{"formula": "bare C54-TiSi2(001)", "case": "reaction [C4H9S]* + HfCl4 → Cl* + [C4H9S]HfCl3 at a full inhibitor layer of butanethiol (bound by BuSH → C4H9S* + H*; 5.1 per nm²), less one molecule per cell,, 1.57 nm² cell", "xc": "r²SCAN+rVV10", "remark": "not checked against measurements; the separated products may be too high; the slab has a lower form", "reaction energy from the separated reactants to the separated products [eV]": 1.18}
{"formula": "the reaction CH3CCH* → CH3C* + CH* on Al/Rh-terminated RhAl(110)", "xc": "harmonic transition-state theory on rev-vdW-DF2", "remark": "this method missed its lab check on barriers", "log10 of the forward rate coefficient in s⁻¹ at 200 °C": -7.1, "log10 of the forward rate coefficient in s⁻¹ at 300 °C": -3.6, "log10 of the forward rate coefficient in s⁻¹ at 400 °C": -1.1, "log10 of the site-normalized backward rate constant in s⁻¹ at unit coverages, 300 °C": 7.3, "log10 of the reactive sticking coefficient at 300 °C": -1.2}
{"formula": "isolated Cu adatom on Mo(110) whose top layer contains Ni at a fraction of 1/4", "xc": "r²SCAN+rVV10", "remark": "not checked against measurements; the program warned about an electronic state; the added element's arrangement is assumed", "adatom migration barrier for hopping in the most favorable direction [eV]": 0.564}
{"formula": "InGaZnO4", "sg": "P2/m", "case": "vacancy of In, with its cations ordered, in its lowest form at each charge", "xc": "DD-r²SCAN", "remark": "not checked against measurements", "(-2/-3) level relative to the valence band maximum [eV]": 2.15, "shift per unit pressure of the (-2/-3) defect level measured from the valence band edge, ET − EV [meV/GPa]": -2, "shift per unit pressure of the (-2/-3) trap depth measured from the conduction band edge, EC − ET [meV/GPa]": 25}
{"formula": "m-HfO2 (-111) slab in vacuum (P21/c, 8 cation layers)", "case": "surface loading of 4 H2O for every 44 Å² of each face", "xc": "PBEsol on r²SCAN+rVV10 geometries", "remark": "not checked against measurements; some molecules are loosely bound and turn easily; sensitive to the arrangement of H", "magnitude of the vacuum-level step across the film [eV]": 0.00}
{"formula": "P42/nmc tetragonal HfO2 containing 3.12% lutetium and 3.12% niobium on the metal sites", "case": "fully relaxed, single Hf30LuNbO64 SQS", "xc": "r²SCAN+rVV10", "remark": "this method missed its lab check", "energy difference from the polar Pca2_1 phase, E − E(Pca2_1) [meV per formula unit]": 71.4}
{"formula": "polar orthorhombic (Pca21) HfO2 with Fe on 18.8% of the cation sites and compensating vacancies on 4.69% of the O sites", "case": "stress-free, one quasi-random Hf26Fe6O61 cell, single domain, axis 1 the long one and 3 along the polarization as counted from fluorite", "xc": "r2SCAN meta-GGA", "remark": "not checked against measurements", "elastic constant C44 [GPa]": 66, "elastic constant C55 [GPa]": 49, "elastic constant C66 [GPa]": 92}
{"formula": "gas-phase reaction [InH2(NEt2)]2 → 2 InH2(NEt2)", "xc": "r²SCAN-D4//PBE0-D3(BJ)", "remark": "not checked against measurements", "heat of dissociation at 298 K [kJ/mol]": 199.0}
{"formula": "gas-phase reaction CoCp(CO)2 + Si(NH2)4 → Co(NH2)(CO)2 + Si(NH2)3(cyclo[CHCHCHCHCH])", "case": "second reactant: a molecular model of an amino group; surface modeled: silicon nitride", "xc": "r²SCAN-D4//ωB97X-D3(BJ)", "remark": "not checked against measurements; the saddle lies below the separated products; another of the model's groups binds in the highest saddle, which may lie too low", "TS enthalpy relative to isolated reactants (triplet surface, T = 298 K) [kJ/mol]": 196.5}
{"formula": "the gas-phase insertion TaBr5 + SiF2 → Ta(SiBrF2)Br4", "xc": "PW6B95-D3(BJ)//ωB97X-D3(BJ)", "remark": "the same calculation in ωB97M-V missed its lab check on transition metals' reaction enthalpies", "ΔH_rxn at 298 K [kJ/mol]": -116.5}
{"formula": "a-Al2O3 slab with 7.2 surface OH per nm²", "case": "reaction O-H* + WCl5 → O-WCl4* + HCl at a full inhibitor layer of acetylacetone (enol) (bound by Hacac + OH* → C5H7O2* + H2O; 3.6 per nm²), less one molecule per cell,, 1.11 nm² supercell, gas pressure 10 Pa", "xc": "transition-state theory on rev-vdW-DF2//r²SCAN+rVV10", "remark": "not checked against measurements; a product has no bond to the surface, and might desorb; a surface atom is drawn up, over an unknown barrier; from a constrained structure, not a true saddle; one patch of a glass that a learned potential made; the slab has a lower form; the top may be a constrained point on the way into the layer; with estimated vibrations", "log10(net TOF / s⁻¹) at 250 °C, without competing reactions": 0.6, "log10(net TOF / s⁻¹) at 400 °C, without competing reactions": 0.2, "log10(net TOF / s⁻¹) at 550 °C, without competing reactions": 0.0}
{"formula": "chlorinated rutile TiO2(110), with 2.6 terminal Cl and 2.6 bridging Cl per nm²", "case": "surface Cl atom (bonded to 2 Ti; 0.6 Å below the surface's top heavy atom; one of 3 alike)", "xc": "r²SCAN ΔSCF on r²SCAN+rVV10 geometries", "remark": "its lab check passed, but had no case like this", "binding energy Eb of the chlorine 2p3/2 level with respect to the vacuum level on a scale anchored to one measured peak [eV]": 204.72}
{"formula": "an isolated pair of neutral Ti and Se atoms", "case": "lowest electronic state found, head-on collision, by centre-of-mass energy", "xc": "scalar-relativistic LDA", "remark": "not checked against measurements", "apsis of the collision at 1000 eV [Å]": 0.539, "apsis of the collision at 3000 eV [Å]": 0.3766}
{"formula": "formation of [Co(N2H4)(H2O)5]²⁺ from [Co(H2O)6]²⁺ and N2H4 in aqueous solution with release of H2O", "case": "ligand, in any protonation state: hydrazine", "xc": "PBE0-D3(BJ)/SMD//B3LYP-D4 with no outer waters", "remark": "the same calculation in ωB97M-V/SMD missed its lab check; the method's mean absolute error on like measurements is 8.8 log units", "decadic logarithm of the complexation constant at 25 °C": 5.5}
{"formula": "Cu2O(100) surface bearing 5.6 bridging OH groups per nm², representing the native oxide of copper", "case": "reaction O-[C6H11]* + Hf(NMe2)4 → O-Hf(NMe2)3* + [C6H11]NMe2 (Hf(NMe2)4 = tetrakis(dimethylamido)hafnium) at a full inhibitor layer of 3-hexyne (bound by hexyne + H* → C6H11*; 2.8 per nm²), in-plane cell area 1.43 nm²", "xc": "r²SCAN+rVV10", "remark": "not checked against measurements", "ΔEr for forming the adsorbed products from the non-interacting reactants [eV]": 1.99, "reaction energy from the separated reactants to the separated products [eV]": -0.67}
{"formula": "gas-phase dissociative electron attachment e⁻ + Al(allyl)2 → Al(allyl) + allyl⁻", "xc": "PBE0-D3(BJ)//ωB97X-D3(BJ)", "remark": "not checked against measurements", "0 K thermochemical limit for the reaction [eV]": 0.85}
{"formula": "α-cristobalite SiO2(101) surface with 4.9 single silanol groups/nm²", "case": "reaction O-H* + Si2Cl6 → O-SiCl3* + SiHCl3 (first ligand exchange; SiCl3 = trichlorosilyl), A_cell = 1.63 nm²", "xc": "HSE06-D3(BJ)//r²SCAN+rVV10 with a CCSD(T) cluster correction", "remark": "not checked against measurements", "reactant Ead (negative for exothermic adsorption) [eV]": -0.67, "reaction energy from separated reactants to separated products [eV]": -1.58, "ΔE (separated reactants → adsorbed products, before desorption) [eV]": -1.95, "ΔE_des (gaseous product) [eV]": 0.36}
{"formula": "amorphous oxide of Ga and Zn in the atomic ratio 1:2", "case": "O atom (bonded to 1 Ga and 2 Zn; 3.61 Å from the defect) at an O vacancy (charge +2; the missing O was bonded to 2 Ga and 2 Zn; nearest metals Zn at 1.6 Å, Zn at 2.1 Å, Ga at 2.4 Å, Ga at 2.9 Å and Zn at 3.1 Å)", "xc": "HSE06 on r²SCAN geometries", "remark": "such values missed their lab check; a learned potential made the glass; includes a lasting rearrangement of the glass", "¹⁷O quadrupolar coupling constant C_Q [MHz]": 5.06}
{"formula": "pristine W(110)", "case": "tetrakis(dimethylamido)hafnium adsorbed on a full inhibitor layer of acetylacetone (enol) (bound by Hacac → C5H7O2* + ½ H2; 2.7 per nm²), less one molecule per cell,, in-plane cell area 1.48 nm²", "xc": "transition-state theory on r²SCAN+rVV10", "remark": "not checked against measurements; with estimated vibrations", "Arrhenius activation energy for molecular desorption (250 °C) [eV]": 0.81, "log10 of the prefactor of molecular desorption in s⁻¹ at 250 °C": 19.1, "lg(k_des/s⁻¹), molecular desorption, T = 150 °C": 9.5, "lg(k_des/s⁻¹), molecular desorption, T = 250 °C": 11.3, "lg(k_des/s⁻¹), molecular desorption, T = 350 °C": 12.6}
{"formula": "4H-SiC", "sg": "P6_3mc, #186", "case": "point defect F_C, 4H phase, off-center F_C(h) in the +1 charge state", "xc": "HSE06 (partly with r²SCAN force constants) + T-matrix", "remark": "not checked against measurements; the defect's scattering is probably a little low; a weak resonance can come from the cell's size; from a small supercell, whose images affect the defect strongly", "frequency of resonant phonon scattering [THz]": 4.1}
{"formula": "gaseous CNMe", "case": "name: methyl isocyanide", "xc": "B2GP-PLYP-D3(BJ)//ωB97X-D3(BJ)", "IP_vert [eV]": 11.34, "IP_ad [eV]": 11.27}
{"formula": "β-Si3N4(0001) passivated by 6.0 OH and 6.0 NH per nm²", "case": "etch step (*N)2(*NH)SiF + HF(g) + H2O(g) → (*N)(*NH)SiF2 + *NH + H2O(g) (HF breaking the Si-N back bond (to *N), with H2O as the proton's relay), 1.50 nm² slab cell", "xc": "transition-state theory on r²SCAN+rVV10", "remark": "this method missed its lab check on barriers; the surface is metastable, as it has a lower form", "common logarithm of the elementary-step rate constant in s⁻¹ at 25 °C, referenced to the adsorbed state": -8.3, "common logarithm of the elementary-step rate constant in s⁻¹ at 250 °C, referenced to the adsorbed state": 0.1, "common logarithm of the elementary-step rate constant in s⁻¹ at 600 °C, referenced to the adsorbed state": 4.4}
{"formula": "a free-standing (101) film of 4 cation layers cut from polar orthorhombic (Pca21) ZrO2", "case": "polar axis c, 1×2 cell, with 1 × (O²⁻ added on the positive face and O²⁻ taken off on the negative face) per 74 Å² cell", "xc": "LDA on r²SCAN+rVV10 geometries", "remark": "not checked against measurements; it may have no barrier to the lower form; only metastable", "surface formation energy (mean of both faces) [J/m²]": 1.85, "energy difference E − Em (m: bulk monoclinic P21/c phase) [meV per cation]": 1107.9, "(E − E_bare)/N for N charge pairs placed on the film's surfaces [eV]": 0.136, "E_vac at the face with positive polarisation charge referenced to E_vac at the face with negative polarisation charge [eV]": -0.02}
{"formula": "wurtzite Al0.75Sc0.25N with Y on 4.17% of the cation sites", "case": "stress-free, one quasi-random Al34Sc12Y2N48 cell", "xc": "r²SCAN+rVV10", "mean qB(Al) [e]": 2.49, "mean qB(Sc) [e]": 1.89, "mean qB(Y) [e]": 1.97, "mean qB(N) [e]": -2.32}
{"formula": "NiSi2", "sg": "Fm-3m, #225", "case": "point defect Ge_i", "xc": "r2SCAN meta-GGA", "remark": "the real crystal may never be dilute in its defects", "ΔV_rel, 192-site supercell [Å^3]": 24.2, "shortest defect–Si distance [Å]": 2.32, "QTAIM charge of the Ge defect atom [e]": -0.06}
{"formula": "rhombohedral LaAlO3", "case": "point defect V_La, charge-state-specific ground-state geometry", "xc": "HSEsol", "remark": "rough, as the host's stress is far from linear; the supercell may bias an open shell's anisotropy; not checked against measurements", "lowest of the three principal elastic dipole components, charge -1, Fermi level pinned to the VBM (positive = lattice dilation) [eV]": -3.4, "intermediate principal double-force moment of the defect (elastic dipole, positive = expansive), charge -1, Fermi level at the top of the valence band [eV]": 0.2, "largest principal value of the elastic dipole tensor in charge state -1 with the Fermi level at the VBM (positive for lattice expansion) [eV]": 3.3}
{"formula": "germanium impurity at the CSL Σ9 (221)[1-10] symmetric tilt boundary in fcc copper", "case": "substitutional at a Cu site 0.5 Å from the GB plane, one solute per 0.77 nm²", "xc": "r2SCAN meta-GGA", "remark": "this method missed its lab check", "energy change on moving the solute from a substitutional site in bulk Cu to the segregation site [eV]": -0.25}
{"formula": "pseudomorphic Zn overlayer on Ta(110)", "xc": "r²SCAN+rVV10", "lower principal misfit strain (positive if stretched) (against its own hcp (0001)) [%]": 3.7, "higher principal misfit strain (positive if stretched) (against its own hcp (0001)) [%]": 27.0, "pseudomorphic biaxial strain against a bcc (110) layer at unchanged atomic volume (positive if stretched) [%]": 7.9}
{"formula": "amorphous In2O3 (a-In2O3)", "case": "In atom (bonded to 5 O; 3.93 Å from the defect) at interstitial H (charge +1; as a hydroxyl; nearest metals In at 2.4 Å, In at 2.4 Å, In at 2.8 Å, In at 2.9 Å and In at 3.3 Å)", "xc": "HSE06 on r²SCAN geometries", "remark": "such values missed their lab check, which had only other elements; a learned potential made the glass", "¹¹⁵In C_Q [MHz]": 221}
{"formula": "a C dangling bond (backed by three Si) near the interface of SiO2 on 4H-SiC(11-20)", "case": "0.8 Å into the 4H-SiC from interface 2, total charge 0, reaction: C• + H2 → C-H + H", "xc": "r²SCAN+rVV10", "remark": "one path at one site in one model; the same calculation in HSE06 missed its lab check", "Ea,fwd [eV]": 0.88, "backward barrier [eV]": 0.59, "energy difference between final and initial states, E_f − Ei [eV]": 0.29}
{"formula": "gas-phase reaction TiCl3(OH) → TiCl3 + OH", "xc": "CCSD(T)//PBE0-D3(BJ)", "remark": "not checked against measurements", "bond dissociation enthalpy (BDE) at 298 K [kJ/mol]": 430.4}
{"formula": "defect-free O site near the all-amorphous interface of HfO2 on InGaZn4O7", "case": "4.0 Å into the amorphous InGaZn4O7 from interface 1, total charge +1, reaction: O-H → H on another O, sought towards the channel's middle", "xc": "r²SCAN + transition-state theory with a kT/h prefactor", "remark": "one path at one site in one model; not checked against measurements", "log10 of the ZPE-corrected forward rate constant in s⁻¹ at 125 °C": 4.1, "log10 of the ZPE-corrected forward rate constant in s⁻¹ at 400 °C": 7.9, "zero-point-corrected log10 of the reverse reaction rate in s⁻¹ at 125 °C": 0.0, "zero-point-corrected log10 of the reverse reaction rate in s⁻¹ at 400 °C": 5.5}